| formula | symmetry | system | method | calculated energy separation between the highest filled and lowest empty states [eV] |
|---|---|---|---|---|
| trigonal InGaN$_{2}$ | P3m1, No. 156 | Si dopant on a N site (Si$_{N}$) (next to 1 Ga and 3 In), +0.75% biaxial strain in the (0001) plane (indexed on the ordered cell), 1 in 18 | LAK | 0.000 |